First-principles data

Q: What does PBE+D3(BJ) give for Cl substituting for Se (site 3 of 4) in InGa3Se4 (P3m1) (1 in 16) (remark: doubtful: the moment doesn't fit the electron count, so bands are partly filled on this k-mesh)?
A: The cell spin magnetic moment is 0.556 μ_B and the largest atomic spin magnetic moment is 0.034 μ_B.

Q: What does r2SCAN give for a neutral vacant Sc site (Va(Sc)) (site 2 of 2) in Y2Sc3AlN6 (#12) (36-atom cell) (remark: doubtful: the moment doesn't fit the electron count, so bands are partly filled on this k-mesh)?
A: The cell spin magnetic moment is 1.899 μ_B and the largest atomic spin magnetic moment is 0.341 μ_B.

Q: What does PBEsol give for N replacing O (N(O)) in rutile hafnium oxide (#136) (6.25% N)?
A: The cell spin magnetic moment is 1 μ_B.

Q: What does PBE give for a neutral vacant Na site (Va(Na)) (6-fold site) in sodium tetrasulfide (#122) (24-atom cell)?
A: The cell spin magnetic moment is 0.924 μ_B and the largest atomic spin magnetic moment is 0.092 μ_B.

Task: estimate the PBEsol result for a neutral Ga vacancy (site 2 of 6) in Ga6N5P (Cm) (24-atom cell) (remark: doubtful: the moment doesn't fit the electron count, so bands are partly filled on this k-mesh).
Answer: cell spin magnetic moment 1.968 μ_B and largest atomic spin magnetic moment 0.433 μ_B

Q: What does PBE give for Au replacing Mg (Au(Mg)) in magnesium oxide (#223) (1 in 12)?
A: The cell spin magnetic moment is 1 μ_B and the largest atomic spin magnetic moment is 0.321 μ_B.

Q: What does HSE06 give for Cd replacing Tl (Cd(Tl)) in Sr2TlAsI2 (#187) (under +0.75% of biaxial strain in the (0001) plane (on the ordered crystal's own axes), 1 in 4) (remark: doubtful)?
A: The cell spin magnetic moment is 0.000 μ_B and the largest atomic spin magnetic moment is 0.000 μ_B.

Q: What does LDA give for Be replacing Al (Be(Al)) (site 2 of 2) in Ga4Al2SbAs5 (#156) (25% Be) (remark: doubtful)?
A: The cell spin magnetic moment is 0.005 μ_B and the largest atomic spin magnetic moment is 0.001 μ_B.

Q: What does LDA give for a neutral vacant As site (Va(As)) in wurtzite gallium arsenide (#186) (36-atom cell) (remark: doubtful)?
A: The cell spin magnetic moment is 0.219 μ_B and the largest atomic spin magnetic moment is 0.013 μ_B.

Q: What does LDA give for Cu substituting for Pb (site 3 of 3) in Pb6S5Se (P-3m1) (5.56% Cu) (remark: doubtful)?
A: The cell spin magnetic moment is 0.001 μ_B and the largest atomic spin magnetic moment is 0.000 μ_B.

Q: What does PBE give for O replacing N (O(N)) (site 2 of 4) in Ge3Si3N8 (#5) (1 in 16)?
A: The cell spin magnetic moment is 1 μ_B and the largest atomic spin magnetic moment is 0.645 μ_B.

Q: What does PBEsol give for Ta replacing W (Ta(W)) (site 1 of 2) in SnWO5 (#6) (1 in 4)?
A: The cell spin magnetic moment is 0.987 μ_B and the largest atomic spin magnetic moment is 0.149 μ_B.

Q: What does PW91 give for a neutral Cu interstitial defect (Cu(i)) in MoSi3C4 (#156) (32-atom cell)?
A: The cell spin magnetic moment is 0.000 μ_B and the largest atomic spin magnetic moment is 0.000 μ_B.

Task: estimate the PBE result for N replacing O (N(O)) (site 5 of 8) in silica (#1) (6.25% N).
Answer: cell spin magnetic moment 1 μ_B and largest atomic spin magnetic moment 0.805 μ_B

Task: estimate the PBEsol result for Mn replacing Li (Mn(Li)) in Li2PNO6 (#155) (1 in 8) (remark: doubtful: the moment doesn't fit the electron count, so bands are partly filled on this k-mesh).
Answer: cell spin magnetic moment 4.593 μ_B and largest atomic spin magnetic moment 4.788 μ_B

Task: estimate the PBEsol result for Sb replacing Ge (Sb(Ge)) in Si2GeO6 (#5) (1 in 4).
Answer: cell spin magnetic moment 1 μ_B and largest atomic spin magnetic moment 0.160 μ_B

Task: estimate the r2SCAN result for Ga replacing Ge (Ga(Ge)) (site 2 of 2) in Ge5SiN8 (#82) (1 in 10).
Answer: cell spin magnetic moment 0.999 μ_B and largest atomic spin magnetic moment 0.106 μ_B

Task: estimate the PBE+D3(BJ) result for Te substituting for Cl in Cs4F2ICl (P4/m) (1 in 4).
Answer: cell spin magnetic moment 0.997 μ_B and largest atomic spin magnetic moment 0.420 μ_B

Q: What does PBE+D3(BJ) give for Zn replacing In (Zn(In)) in β-indium monoselenide (#194) (1 in 16) (remark: doubtful)?
A: The cell spin magnetic moment is 0.174 μ_B and the largest atomic spin magnetic moment is 0.012 μ_B.

Task: estimate the LDA result for a neutral Fe-on-Bi antisite (Fe(Bi)) in rhombohedral bismuth ferrite (30-atom cell).
Answer: cell spin magnetic moment 5 μ_B and largest atomic spin magnetic moment 4.029 μ_B

Task: estimate the PBE result for a neutral Ti vacancy (site 1 of 2) in BaSrTi2O6 (R3m) (30-atom cell).
Answer: cell spin magnetic moment 3.999 μ_B and largest atomic spin magnetic moment 0.767 μ_B

Task: estimate the PBE result for a neutral vacant Cu site (Va(Cu)) in Na2Cu2TeO6 (#12) (33-atom cell).
Answer: cell spin magnetic moment 1 μ_B and largest atomic spin magnetic moment 0.539 μ_B

Q: What does PBEsol give for C substituting for N in AlN (F-43m) (1 in 27)?
A: The cell spin magnetic moment is 0.999 μ_B and the largest atomic spin magnetic moment is 0.276 μ_B.

Task: estimate the PBEsol result for a neutral F interstitial defect (F(i)) in hexagonal lanthanum oxide (#164) (30-atom cell) (remark: doubtful: the moment doesn't fit the electron count, so bands are partly filled on this k-mesh).
Answer: cell spin magnetic moment 0.865 μ_B and largest atomic spin magnetic moment 0.060 μ_B

Q: What does PBE give for a neutral vacant Ga site (Va(Ga)) (site 1 of 2) in Ga2ScN3 (#186) (48-atom cell)?
A: The cell spin magnetic moment is 3 μ_B and the largest atomic spin magnetic moment is 0.569 μ_B.

Task: estimate the PBEsol result for Y replacing Ba (Y(Ba)) in Ba2H3NO6 (#189) (1 in 4).
Answer: cell spin magnetic moment 1 μ_B and largest atomic spin magnetic moment 0.242 μ_B

Q: What does r2SCAN give for Bi substituting for Sn in dolomite-type SrB2SnO6 (R-3) (1 in 4)?
A: The cell spin magnetic moment is 1 μ_B and the largest atomic spin magnetic moment is 0.130 μ_B.

Q: What does mBJ give for Au replacing Cd (Au(Cd)) in cadmium chromium selenide (#141) (1 in 4) (remark: doubtful: the moment doesn't fit the electron count, so bands are partly filled on this k-mesh)?
A: The cell spin magnetic moment is 23.18 μ_B and the largest atomic spin magnetic moment is 2.871 μ_B.

Task: estimate the PBE result for a neutral vacant Co site (Va(Co)) in MgCoO2 (#31) (32-atom cell) (remark: not the ground state).
Answer: cell spin magnetic moment 23 μ_B and largest atomic spin magnetic moment 2.449 μ_B

Task: estimate the PBE+D3 result for a neutral vacant C site (Va(C)) (next to 3 C and 1 Si) in SiC3 (#160) (under -0.75% of biaxial strain in the (0001) plane ({111} on the underlying cubic axes), 28-atom cell) (remark: doubtful: the moment doesn't fit the electron count, so bands are partly filled on this k-mesh).
Answer: cell spin magnetic moment 0.707 μ_B and largest atomic spin magnetic moment 0.126 μ_B

Task: estimate the revPBE+D3(BJ) result for C replacing N (C(N)) (site 4 of 6) in InAlN2 (#8) (1 in 18).
Answer: cell spin magnetic moment 1 μ_B and largest atomic spin magnetic moment 0.560 μ_B

Task: estimate the r2SCAN result for Ge substituting for As (site 5 of 6) in In2AlAs3 (P3m1) (1 in 24) (remark: doubtful: the moment doesn't fit the electron count, so bands are partly filled on this k-mesh).
Answer: cell spin magnetic moment 0.556 μ_B and largest atomic spin magnetic moment 0.089 μ_B